Simulation summary

Crystal	Case	Method	Remark	Result
Al(CH3CH(CH2)CH3)(Me-amd) adsorbed on Al-terminated Ni2Al3(10-11)	Me-amd: N,N'-dimethylacetamidinate	optB88-vdW//rev-vdW-DF2	the same calculation in rev-vdW-DF2 missed its lab check	formation energy referenced to solid Al and gas-phase CH₄, NH₃ and H₂ 3.12 eV
NiCp adsorbed on Ni/Si-terminated NiSi(111) precovered with 10.4 O per nm²	lateral cell area: 1.16 nm²	r2SCAN+rVV10//rev-vdW-DF2	the same calculation in rev-vdW-DF2 missed its lab check on clean surfaces; the layer has a lower arrangement that the search missed; the search may have missed a lower arrangement of the layer; may include a further rebuilding of the surface	formation energy E_f with respect to solid nickel and gaseous CH₄ and H₂ 5.43 eV; shift in adsorption energy vs. the clean surface (positive if weaker) 0.82 eV
atomic O adsorbed on Ir(111) precovered with 2.5 Me-amd per nm²	1.61 nm² cell, Me-amd: N,N'-dimethylacetamidinate	r2SCAN+rVV10//rev-vdW-DF2	the same calculation in rev-vdW-DF2 missed its lab check on clean surfaces	ΔE_form (ref. H₂O(g) and H₂(g)) 0.38 eV
HCOO on CO-precovered Mo(110) (7.1 CO/nm²)	lateral cell area: 1.12 nm²	r2SCAN+rVV10//rev-vdW-DF2	the same calculation in rev-vdW-DF2 missed its lab check on clean surfaces	reaction energy to form it from the gases H₂O, CH₄ and H₂ 0.29 eV; shift in adsorption energy vs. the clean surface (positive if weaker) 0.39 eV
CH₃CH₂O on CH₂CHCH₂-precovered Rh(111) (3.0 CH₂CHCH₂/nm²)	lateral cell area: 1.01 nm²	RPBE//rev-vdW-DF2	the same calculation in rev-vdW-DF2 missed its lab check on clean surfaces	reaction energy to form it from the gases CH₄, H₂O and H₂ 2.87 eV; shift in adsorption energy vs. the clean surface (positive if weaker) 0.54 eV
SiH3SiHSiH3 adsorbed on Si-terminated CoSi2(111) precovered with 1.3 iPr-amd per nm²	1.49 nm² cell, iPr-amd: N,N'-diisopropylacetamidinate	optB88-vdW//rev-vdW-DF2	the same calculation in rev-vdW-DF2 missed its lab check on clean surfaces; an adsorbed state may be short-lived	ΔE_form (ref. SiH₄(g) and H₂(g)) -0.75 eV
CHOH on Ru(0001) in the presence of preadsorbed Cp (1.3 × 10¹⁴ cm⁻²)	lateral cell area: 1.59 nm²	RPBE//rev-vdW-DF2	the same calculation in rev-vdW-DF2 missed its lab check on clean surfaces; an adsorbed state may be short-lived	reaction energy to form it from the gases CH₄, H₂O and H₂ 2.07 eV
Co(CH3CH(CH2)NC(CH3)NCH(CH3)CH3) adsorbed on Co/Si-terminated CoSi(100) precovered with 15.4 Si per nm²	1.56 nm² cell	optB88-vdW//rev-vdW-DF2	the same calculation in rev-vdW-DF2 missed its lab check on clean surfaces; the surface itself rearranges; the layer rearranges into a higher form than its reference, and a lower one may exist; the layer is metastable	formation energy referenced to solid Co and gas-phase CH₄, NH₃ and H₂ 4.48 eV
fluorine substituting for oxygen in amorphous indium gallium zinc oxide (In:Ga:Zn = 1:3:6)	O site originally coordinated by Ga (1.83 Å) and three Zn (1.94, 1.94, 2.40 Å), EF at the CBM, referenced to ½F₂ and ½O₂	HSE06	a learned potential made the glass; not checked against measurements; one site in one model	E_form, charge state +1 -0.55 eV
Hf(CH₂) adsorbed on the Si-terminated HfSi(210) surface (b < c < a)	-	rev-vdW-DF2	this method missed its lab check	formation energy E_f with respect to solid hafnium and gaseous CH₄ and H₂ 1.65 eV
C vacancy near the interface of a SiO₂ layer on 4H-SiC(11-20)	0.7 Å into the 4H-SiC from interface 1, at a site bonded to 4 Si, Fermi level at the VBM of 4H-SiC, against graphite	HISS	one site in one model; the defect moves or rebonds away from this site; includes a wider rearrangement of the stack; not checked against measurements	E_form(q = 0) 2.82 eV
extra O atom at an interstitial site near the amorphous La₂O₃/amorphous SiO₂ interface	4.4 Å into the amorphous La2O3 from interface 1, bonded to 2 La + 1 Si at charge +2, bonded to 2 La + 1 Si at charge -2, Fermi level at the VBM of amorphous La2O3, against O2 molecules	HSE06	one site in one model; includes a wider rearrangement of the stack; the defect moves or rebonds away from this site; not checked against measurements	E_form(q = -1) 2.20 eV
H interstitial in amorphous In-Si-O (In:Si = 5:1)	averaged over sites, Fermi level at EC, chemical potential from ½H₂	r2SCAN	a learned potential made the glass; not checked against measurements; some of its traps are shallow in r2SCAN, and may ionise in a larger cell	E_form, charge state -1 0.66 eV
extra In atom at an interstitial site near the amorphous HfO₂/amorphous InGaZn₄O₇ interface	0.4 Å into the amorphous HfO2 from interface 1, bonded to 4 O at charge +3, bonded to 3 O at charge +1, Fermi level at the VBM of amorphous InGaZn4O7, against tetragonal In	HISS	one site in one model; includes a wider rearrangement of the stack; the defect moves or rebonds away from this site; not converged with the cell's size; a hybrid's energy for a metal is a doubtful reference; not checked against measurements	E_form(q = +2) -4.20 eV; E_form(q = +1) -1.09 eV
Al(N(CH3)2)(Me-amd) adsorbed on Al-terminated NiAl(100)	Me-amd: N,N'-dimethylacetamidinate	rev-vdW-DF2	this method missed its lab check	formation energy referenced to solid Al and gas-phase CH₄, NH₃ and H₂ 2.09 eV
interstitial O in amorphous In2O3	at a site where it rests at charge 0 as a peroxide ion, with O bonded to In at 2.16 Å, In at 2.22 Å, and O bonded to In at 2.11 Å, In at 2.33 Å, In at 2.53 Å, Fermi level at the conduction band minimum, against ½O2	HSE06	a learned potential made the glass; not checked against measurements, and a related check on crystals missed; a single hole may be bound too weakly; one site in one model	E_form, charge state -1 0.46 eV